Computed values

the Mn_Sc substitutional defect at the coincidence interface between Al₃Sc(111) and O-terminated SiO₂(0001) (α-quartz) (interfacial solute density of one atom per 0.87 nm², 3:4 surface cells in coincidence at 30°, SiO₂ side strained by 1.7% and 1.7%) was studied in r²SCAN (remark: this method missed its lab check; an idealized interface, with no sites tried inside the SiO2; the partner has distorted; a lower structure may exist; the conductor would break within itself first; the fracture surfaces are metastable; the bare oxygen-rich face may have a lower form), where its Δ(2γ_int) per solute atom in the Rice-Wang model, solute on the Al₃Sc fracture surface (negative = embrittling) equals -0.57 eV and its change in interfacial work of separation ΔW_sep per area, solute on the Al₃Sc side after fracture equals -0.11 J/m^2.